Simulation summary

According to r2SCAN meta-GGA, the complex formed by Mg on the Zn site and Sn on the Ga site (Mg<sub>Zn</sub>–Sn<sub>Ga</sub>) in indium gallium zinc oxide (P2/m) (Ga and Zn ordered in rows, charge +1) (remark: such values missed their lab check) has an initial-state chemical shift of the oxygen 1s binding energy, referenced to the perfect lattice, for the atom with the higher value of 2 distinct kinds lying 3.5 Å from the centre of the defect of 0.75 eV.